Calculated properties

trigonal SrMnSO6 (#149); SCAN+rVV10; volume per atom: 12 Å³ per atom
tetragonal Ag8Ni (#139), +3% biaxial strain parallel to (001); hybrid DFT (HSE06); volume per atom: 17 Å³ per atom
trigonal Mg2Ga2S5 (#164), +1% biaxial strain parallel to (0001); rev-vdW-DF2; volume per atom: 21 Å³ per atom
orthorhombic InGa3Al2N6 (#21); PET-OMAD-S (machine-learned potential); volume per atom: 12 Å³ per atom
tetragonal Ir8Ni (#139), +0.75% uniaxial deformation along [100]; PET-OMat-S (machine-learned potential); volume per atom: 14 Å³ per atom
monoclinic Bi2RuTiO6 (#12), 8 GPa; DFT (PBEsol); volume per atom: 12 Å³ per atom
trigonal Ti3MoPd2 (#164), 16 GPa; PET-OMat-S (machine-learned potential); volume per atom: 15 Å³ per atom
rhombohedral Hf2Zr2C3O (#166), 15 GPa; hybrid DFT (HSE06); volume per atom: 12 Å³ per atom